Simulation summary

According to r2SCAN, Pt3Al (Pm-3m) (-0.75% uniaxial strain along [111]) has a wavenumber of the lowest-lying optical phonon at the Brillouin zone centre (negative if imaginary) of 98.35 cm^-1.
According to PET-OMat-S (machine-learned potential), Fe<sub>2</sub>Rh (Fd-3m, no. 227) has an E<sub>f</sub> of 0.0 eV per atom.